Computed values

Q: What does r²SCAN give for Au2InLaO4 (P212121, No. 19)?
A: The magnetic moment per atom is 0.0 Bohr magnetons per atom.

Task: estimate the r²SCAN result for YFeGe (P4/nmm) (remark: the magnetic order is undecided).
Answer: magnetic moment per atom 0.9 Bohr magnetons per atom

Q: What does r2SCAN+U give for Ni3O5Ti (R-3m, No. 166) (remark: the magnetic order is undecided)?
A: The magnetic moment per atom is 0.3 Bohr magnetons per atom.

Task: estimate the r2SCAN+rVV10 result for Ag2InGaSe4 (I-4).
Answer: magnetic moment per atom 0.0 Bohr magnetons per atom

Q: What does r²SCAN give for Fe7Nb2Ta3 (P-3m1, No. 164)?
A: The magnetic moment per atom is 0.0 Bohr magnetons per atom.

Q: What does r²SCAN give for YAg3PdO4 (C2/c)?
A: The magnetic moment per atom is 0.0 Bohr magnetons per atom.

Task: estimate the r²SCAN result for B2C2Ti3 (R-3m, No. 166).
Answer: magnetic moment per atom 0.0 Bohr magnetons per atom

Q: What does r2SCAN+rVV10 give for O12Sc4Sn3 (P-1, No. 2)?
A: The magnetic moment per atom is 0.0 Bohr magnetons per atom.

Q: What does r2SCAN+rVV10 give for CdCeH7Sc (P4/nmm, No. 129) (remark: the magnetic order is undecided)?
A: The magnetic moment per atom is 0.1 Bohr magnetons per atom.

Q: What does r²SCAN give for CaMnN2 (P21/c, No. 14)?
A: The magnetic moment per atom is 0.0 Bohr magnetons per atom.

Q: What does r2SCAN+rVV10 give for Al2Se4V (P-3m1, No. 164)?
A: The magnetic moment per atom is 0.0 Bohr magnetons per atom.

Q: What does r²SCAN give for Sc2InN3 (I4mm)?
A: The magnetic moment per atom is 0.0 Bohr magnetons per atom.

Task: estimate the r²SCAN result for B2FeV2 (P4/mbm, No. 127).
Answer: magnetic moment per atom 0.0 Bohr magnetons per atom

Q: What does r2SCAN+rVV10 give for AlNb2ScTe6 (Pnma, No. 62)?
A: The magnetic moment per atom is 0.0 Bohr magnetons per atom.

Q: What does r2SCAN+rVV10 give for Au2ISb (P-3m1, No. 164)?
A: The magnetic moment per atom is 0.0 Bohr magnetons per atom.

Q: What does r2SCAN+U give for F6NiPd2 (P63/mcm, No. 193) (remark: the magnetic order is undecided)?
A: The magnetic moment per atom is 0.0 Bohr magnetons per atom.